Calculated properties

Ba$_2$CoAuN (space group P4/mmm, No. 123)
functional: r²SCAN
volume: 23 Å³/atom

BaSrTi2O6 (space group P4mm)
functional: PBEsol
volume: 12 Å³/atom